Simulation summary

Calculations on trigonal GeTe$_{2}$ (germanium ditelluride) (P3$_{1}$21) with PET-MAD-S 1.6 (machine-learned potential) yield an atomic volume of 34 Å3/atom. With Stillinger-Weber (force field), we obtain for Zn5Se3Te2 (Imm2) (remark: without LO-TO splitting) a highest optical phonon frequency at Γ of 321 1/cm. Calculations on orthorhombic YScInN$_{3}$ (Imm2) with DFT (PBEsol) yield a m$_{e}$* of 0.38 m_0. With DSH, we obtain for orthorhombic Sr$_{2}$OI$_{2}$ (Ibam) a calculated energy band gap of 5.6 eV. With DFT (PBEsol), we obtain for tetragonal Ni$_{2}$CuPb (I4/mmm) an atomic volume of 14 Å3/atom. With DFT (PBEsol), we obtain for tetragonal Ti$_{3}$Co$_{2}$Cu (P4/mmm) (ε$_{biax}$ = -3% in the (001) plane) a lowest optical phonon frequency at Γ (imaginary shown as negative) of 92.78 1/cm. With r2SCAN+D3(BJ), we obtain for trigonal HfP$_{2}$O$_{6}$F$_{2}$ (P$\bar{3}$m1) a m$_{e}$* of 0.97 m_0. Calculations on zinc-blende BeS (F-43m) (+1.5% biaxial strain in the (110) plane, other dimensions held) with hybrid DFT (HSE06) yield a calculated minimum direct band gap of 6.603 eV.